DFT results

Task: estimate the DFT-PBE result for CdZn3S2Se2 (P3m1) (-3.6% biaxial strain in the (0001) plane).
Answer: lattice strain Δd/d$_{0}$ of the (0001) planes 2.302 %

Q: What does DFT-PBEsol give for rhombohedral In$_{3}$Ga$_{2}$Sb$_{5}$ (R3m) (+0.75% biaxial strain in the (0001) plane)?
A: The lattice strain Δd/d$_{0}$ of the (0001) planes is -0.441 %.

Task: estimate the DFT-PBE result for rhombohedral caesium germanium chloride (R3m) (+1.5% biaxial strain in the (0001) plane).
Answer: lattice strain Δd/d$_{0}$ of the (0001) planes -1.441 %

Q: What does DFT-PBE give for rhombohedral SnHf$_{5}$N$_{8}$ (R-3m) (-1% biaxial strain in the (0001) plane)?
A: The lattice strain Δd/d$_{0}$ of the (0001) planes is 0.809 %.

Task: estimate the DFT-PBE result for In3AlO6 (R3) (-1.2% biaxial strain in the (0001) plane).
Answer: lattice strain Δd/d$_{0}$ of the (0001) planes 1.050 %

Q: What does DFT-PBE give for trigonal Ga$_{2}$AlP$_{2}$As (P3m1) (-3.6% biaxial strain in the (0001) plane)?
A: The lattice strain Δd/d$_{0}$ of the (0001) planes is 1.705 %.

Task: estimate the r2SCAN+D3(BJ) result for trigonal NbMo$_{2}$S$_{3}$Se$_{3}$ (P3m1) (+0.75% biaxial strain in the (0001) plane).
Answer: lattice strain Δd/d$_{0}$ of the (0001) planes -0.340 %

Task: estimate the PBE+D3(BJ) result for trigonal Sn$_{3}$S$_{5}$Se (P3m1) (-2.25% biaxial strain in the (0001) plane).
Answer: lattice strain Δd/d$_{0}$ of the (0001) planes 1.933 %